Calculated properties

the gas-phase reaction AlH3(OMe2) → AlH3 + Me2O was studied in PBE0-D3(BJ), where its Al-O internuclear distance to the outgoing ligand in the undissociated reactant equals 1.982 Å, its total Wiberg-Mayer bond index to the leaving ligand equals 0.35, its relaxed force constant of the bond that breaks equals 104 N/m, its total Bader charge of the departing ligand in the reactant complex equals -0.01 e and its D$_e$ to unrelaxed fragments equals 122 kJ/mol.

Within PBE0-D3(BJ), the gas-phase reaction Al(hfac)3 → Al(hfac)2 + hfac (hfac: hexafluoroacetylacetonato) is found to have an Al-O internuclear distance to the outgoing ligand in the undissociated reactant of 1.881 Å, a total Wiberg-Mayer bond index to the leaving ligand of 0.83, a total Bader charge of the departing ligand in the reactant complex of -0.87 e and a D$_e$ to unrelaxed fragments of 634 kJ/mol.

Within PBE0-D3(BJ), the gas-phase reaction AlCl2(hfac) → AlCl2 + hfac (hfac: hexafluoroacetylacetonato) is found to have an Al-O internuclear distance to the outgoing ligand in the undissociated reactant of 1.824 Å, a total Wiberg-Mayer bond index to the leaving ligand of 0.91, a total Bader charge of the departing ligand in the reactant complex of -0.87 e and a D$_e$ to unrelaxed fragments of 610 kJ/mol.

Within PBE0-D3(BJ), the gas-phase reaction AlCl2(OH) → AlCl2 + OH is found to have an Al-O internuclear distance to the outgoing ligand in the undissociated reactant of 1.676 Å, a total Wiberg-Mayer bond index to the leaving ligand of 0.81, a relaxed force constant of the bond that breaks of 431 N/m, a total Bader charge of the departing ligand in the reactant complex of -0.83 e and a D$_e$ to unrelaxed fragments of 517 kJ/mol.